* Ru diffusion along the coincidence interface of Cu(111) with Ta-terminated WC-type TaN(0001), matched at 4:3 surface cells, rotated by 30°, TaN strained by -0.6% and -0.6%: RPBE (remark: the same calculation in r2SCAN missed its lab check; an idealized interface; may depend on the cell's width) energy of substitutional Ru paired with an Cu-site vacancy, relative to the lowest-energy Ru state there 0.57 eV